{"compound": "Hf₆CN₅", "space_group": "C2/m", "system": "dilute limit of Ho doping", "method": "DFT-r2SCAN", "heat of solution of holmium on the hafnium sublattice [eV]": -2.23, "enthalpy of solution of Ho substituting for Hf at the solubility limit [eV]": 0.31, "misfit volume of substitutional holmium on the hafnium sublattice [Å³]": 4.2}